* non-crystalline InGaZnO₄ carrying 6.9 OH per nm² of surface, surface Ga atom (bonded to 3 O, and to O of the adsorbate; 1.5 Å below the adsorbate-free surface's top heavy atom) beside the adsorbed product of the step O-SnBr3* + H2O → O-SnBr2(OH)* + HBr (earlier: SnBr4 binds at O-H and loses Br as HBr), coverage 0.86 per nm²: PBEsol ΔSCF on r2SCAN+rVV10 geometries (remark: its lab check passed, but had no case like this; one small patch, and a learned potential made the glass; the surface is metastable, as it has a lower form; its calibration, in a metal, may not carry over; the product may have lower forms) EB(Ga 2p3/2) (adsorbate-free surface E_vac = 0, calibrated to one experimental line) 1122.25 eV
* aqueous reaction in which HF breaks the Sn-O bond of the Sn(CH₃)₂(OH)-OSn(OH)₂CH₃ cluster (a model for a tin-oxo metal oxide resist), 3 further explicit waters, etchant at 1 mol/L, a path on which the metal first binds the new group: ωB97M-V/SMD//B3LYP-D4 (remark: this method missed its lab check; the metal has fewer neighbors than in many solids, so may react far more easily than its film; the metal may hold too few waters; ωB97M-V's barriers on metals are below measured ones; forms with a further bridge, which can be much lower, were left out) gas-phase electronic component of the free-energy barrier at 25 °C 48.1 kJ mol⁻¹, solvation part of ΔG_act (continuum model, T = 25 °C) -1.2 kJ mol⁻¹, ΔZPVE term in ΔG‡ (25 °C) -21.1 kJ mol⁻¹, thermal enthalpy component of the free energy barrier at 25 °C -2.6 kJ mol⁻¹, -TΔS term in the Gibbs free energy barrier at 25 °C 5.5 kJ mol⁻¹
* H₂O₂ oxidation of the Si-Si bond in Si(OH)₃-Si(OH)₃, a cluster model of silicon, in water, 3 further explicit waters, etchant at 1 mol/L, multistep oxidation: r2SCAN-D4/SMD//B3LYP-D4 (remark: this method missed its lab check) ΔG of the reactant complex vs. separated reactants (25 °C) 4.8 kJ mol⁻¹, G_rel of the intermediate (adduct, 25 °C, separated reactants as reference) 58.2 kJ mol⁻¹, ΔG‡ of TS2 measured from the separated reactants at 25 °C (Si–O formation with Si–Si and O–O scission and 2 H transfers) 38.8 kJ mol⁻¹, ΔGPC relative to isolated reactants (T = 25 °C) -587.7 kJ mol⁻¹
* Ru(10-10) with a terrace F density of 9.8 per nm², etch step *RuO2 + *F → RuO2F(g) (the Ru is an adatom, and takes F from the terrace), 0.92 nm² cell: r2SCAN+rVV10 (remark: not checked against measurements; r2SCAN+rVV10's magnetism here may be an artefact; the open-shell product is less sure) E_rxn to the isolated products 4.67 eV, product desorption energy 4.64 eV, desorption energy of the gas-phase product from its most stable adsorbed configuration found 4.95 eV